r²SCAN run on amorphous InGaO_x (In/Ga = 2/1), O atom (bonded to 2 In and 1 Ga at 1.90 to 2.11 Å), defect-free, melt-quenched sample 6 (remark: such values missed their lab check; a learned potential made the glass) finished: ¹⁷O quadrupole coupling constant (C_Q) = 3.89 MHz, electric field gradient asymmetry parameter = 0.46
LAK on r²SCAN geometries run on amorphous In-Ga-Zn oxide (In:Ga:Zn = 10:1:1), O atom (bonded to 3 In and 1 Zn; 3.43 Å from the defect) at an O vacancy holding one H (charge -1; as H on metal; the missing O was bonded to 4 In; nearest metals In at 1.7 Å, In at 1.9 Å, In at 2.6 Å, In at 2.6 Å and In at 4.0 Å) (remark: such values missed their lab check; a learned potential made the glass; it may ionize in a larger cell; metals trap two of the electrons, and in HSE06 such forms are almost never as stable as charge +1) finished: ¹⁷O quadrupole coupling constant (C_Q) = -1.94 MHz
r²SCAN run on amorphous In-Ga-Zn oxide (In:Ga:Zn = 3:2:1), O atom (neighbours In at 2.07 Å (which has 6 O), In at 2.16 Å (6 O), In at 2.18 Å (6 O); 2.43 Å from the defect) at an O vacancy holding one H (charge -1; as H on metal; the missing O was bonded to 2 In and 1 Ga; nearest metals Ga at 1.7 Å, In at 1.8 Å, In at 2.2 Å, Ga at 3.1 Å and Ga at 3.4 Å) (remark: such values missed their lab check; a learned potential made the glass; it may ionize in a larger cell; metals trap two of the electrons, and in HSE06 such forms are almost never as stable as charge +1) finished: ¹⁷O quadrupole coupling constant (C_Q) = 4.84 MHz, electric field gradient asymmetry parameter = 0.11
HSE06 on r²SCAN geometries run on a-InGaZnO (In:Ga:Zn = 1:3:6), O atom (bonded to 3 Ga at 1.89 to 1.90 Å), defect-free, melt-quenched sample 7 (remark: such values missed their lab check; a learned potential made the glass) finished: ¹⁷O quadrupole coupling constant (C_Q) = 6.31 MHz
HSE06 on r²SCAN geometries run on a-InGaZnO (In:Ga:Zn = 1:1:4), O atom (bonded to 1 In and 3 Zn at 1.90 to 2.06 Å), defect-free, melt-quenched sample 6 (remark: such values missed their lab check; a learned potential made the glass) finished: ¹⁷O quadrupole coupling constant (C_Q) = 1.91 MHz
LAK on r²SCAN geometries run on amorphous In-Ga-Zn oxide (In:Ga:Zn = 1:1:2), O atom (bonded to 1 In, 1 Ga and 1 Zn; 3.44 Å from the defect) at an O vacancy (charge +2; the missing O was bonded to 1 Ga and 2 Zn; nearest metals Zn at 2.4 Å, Zn at 2.5 Å, Ga at 3.0 Å, Zn at 3.1 Å and Ga at 3.3 Å) (remark: such values missed their lab check; a learned potential made the glass) finished: ¹⁷O quadrupole coupling constant (C_Q) = 5.48 MHz
HSE06 on r²SCAN geometries run on amorphous InZnO_x (In/Zn = 2/1), O atom (bonded to 2 In and 2 Zn; 3.57 Å from the defect) at interstitial H (charge +1; as a hydroxyl; nearest metals In at 2.5 Å, In at 2.6 Å, Zn at 2.7 Å, In at 2.8 Å and Zn at 2.9 Å) (remark: such values missed their lab check; a learned potential made the glass) finished: ¹⁷O quadrupole coupling constant (C_Q) = -1.53 MHz
r²SCAN run on amorphous Ga-Zn oxide (Ga:Zn = 2:1), O atom (bonded to 1 Ga and 2 Zn at 1.79 to 1.98 Å), defect-free, quenched sample 7 (remark: such values missed their lab check; a learned potential made the glass) finished: ¹⁷O quadrupole coupling constant (C_Q) = -4.41 MHz, electric field gradient asymmetry parameter = 0.81
r²SCAN run on amorphous InZnO_x (In/Zn = 1/2), O atom (bonded to 1 In and 3 Zn; 3.15 Å from the defect) at an O vacancy (charge 0; the missing O was bonded to 2 In and 1 Zn; nearest metals Zn at 1.6 Å, In at 1.7 Å, In at 1.8 Å, In at 3.3 Å and Zn at 3.6 Å) (remark: such values missed their lab check; a learned potential made the glass) finished: ¹⁷O quadrupole coupling constant (C_Q) = 2.29 MHz, electric field gradient asymmetry parameter = 0.45
r²SCAN run on a-InGaZnO (In:Ga:Zn = 1:4:1), O atom (bonded to 2 Ga and 2 Zn; 2.81 Å from the defect) at an O vacancy holding one H (charge +1; as H on metal; the missing O was bonded to 2 Ga and 1 Zn; nearest metals Ga at 1.9 Å, Ga at 1.9 Å, Zn at 2.3 Å, Zn at 3.6 Å and Zn at 3.7 Å) (remark: such values missed their lab check; a learned potential made the glass) finished: ¹⁷O quadrupole coupling constant (C_Q) = 2.73 MHz, electric field gradient asymmetry parameter = 0.65
r²SCAN run on amorphous InZnO_x (In/Zn = 1/5), O atom (bonded to 2 In and 2 Zn; 2.85 Å from the defect) at an O vacancy (charge 0; the missing O was bonded to 4 Zn; nearest metals Zn at 1.6 Å, Zn at 1.7 Å, Zn at 1.8 Å, Zn at 2.5 Å and In at 3.0 Å) (remark: such values missed their lab check; a learned potential made the glass; it may ionize in a larger cell) finished: ¹⁷O quadrupole coupling constant (C_Q) = 2.74 MHz, electric field gradient asymmetry parameter = 0.80
r²SCAN run on a-InGaZnO (In:Ga:Zn = 5:1:3), O atom (bonded to 2 In and 2 Zn; 3.45 Å from the defect) at interstitial H (charge -1; as a hydroxyl; nearest metals Zn at 2.3 Å, In at 2.6 Å, Ga at 2.8 Å, In at 2.9 Å and Zn at 3.0 Å) (remark: such values missed their lab check; a learned potential made the glass; it may ionize in a larger cell; metals trap two of the electrons, and in HSE06 such forms are almost never as stable as charge +1; the sign means little, as η is near 1) finished: ¹⁷O quadrupole coupling constant (C_Q) = 0.60 MHz, electric field gradient asymmetry parameter = 0.95